HRbSbSc (space group P3m1) by GGA-PBEsol -> lowest zone-center optical phonon frequency (negative if imaginary) 60.38 cm^-1, average high-frequency dielectric constant 6.194, directionally averaged long-wavelength refractive index 2.489, extraordinary minus ordinary refractive index -0.582
Ag2Rh5 (space group I4/mmm), +2% uniaxial strain along [001] by PET-OMat-S (machine-learned potential) -> lowest zone-center optical phonon frequency (negative if imaginary) 59.20 cm^-1
ZrTe (zirconium monotelluride) (space group P4/nmm) by optB88-vdW -> lowest zone-center optical phonon frequency (negative if imaginary) 59.97 cm^-1
ordered Rb₀.₅K₀.₅ZnP (space group P3̄m1) by PET-OMAD-S (machine-learned potential) -> lowest zone-center optical phonon frequency (negative if imaginary) 57.44 cm^-1